Simulation summary

PET-OMat-S (machine-learned potential) gives the WMo(0 0 1) surface (Imma) (slab thickness = 13.5 Å) a surface energy of 2.99 J m-2.
PBE gives the (111) surface of CdH2 (Fm-3m) (8.8 Å film) (remark: doubtful: it includes the strain energy of another functional's geometry) a surface energy of 0.09 J m-2.
HSE06@PBE predicts that a sheet of Bi2InSbS6 (Cm) (2 layers) has a calculated band gap of 1.60 eV.
PBE+D3 gives a 2D form of BiSbSeTe2 (P21/m) (layer count 2) a conduction-band effective mass of 0.09 m₀.